First-principles data

Task: estimate the HSE06 ΔSCF on r²SCAN+rVV10 geometries result for a surface Zn atom (bonded to 3 O, and to O of the adsorbate; 1.6 Å below the adsorbate-free surface's top heavy atom) beside adsorbed atomic O on clean a-InGaZnO4 slab (coverage = 0.86/nm2) (remark: its lab check passed, but had no case like this; one small patch, and a learned potential made the glass; its calibration, in a metal, may not carry over; a bond of the surface opens).
Answer: binding energy Eb of the zinc 2p3/2 level with respect to the vacuum level of the surface without adsorbates (calibrated to one measured line) 1028.07 eV